First-principles data

DFT-PBE predicts that ordered Mg₀.₇₅Cd₀.₂₅O(010) (C2/m) (4.6 Å thin film) has a mean nearest-neighbour distance of 2.102 Å, a geometric slab thickness excluding atomic radii of 3.339 Å and a shortest nearest-neighbor distance of 1.996 Å.